Simulation summary

Zr3Ir2Cu in P4/mmm / SevenNet-0 (machine-learned potential) / formation energy: -0.57 eV per atom
MnIr2Al4 in R-3m / BEEF-vdW / formation energy: -0.73 eV per atom
SnYLa₂Sb in Pmc2₁, no. 26 / PBEsol / formation energy: -0.94 eV per atom
Mg₂Hg₅Te₇ in R3̄m, no. 166 / PET-OMat-S (machine-learned potential) / formation energy: -0.21 eV per atom
In₈Au₂CaSr in Pmm2, no. 25 / optB88-vdW (remark: doubtful: it includes the strain energy of another functional's geometry) / formation energy: -0.32 eV per atom
NiPt₅Sb in P4/mmm, no. 123 / rSCAN (remark: doubtful: it includes the strain energy of another functional's geometry) / formation energy: -0.16 eV per atom
ScAlSi2 in P-3m1 / PBEsol / formation energy: -0.39 eV per atom
CdLi₄P₂ in R3̄m, no. 166 / MACE-MPA-0 (machine-learned potential) / formation energy: -0.54 eV per atom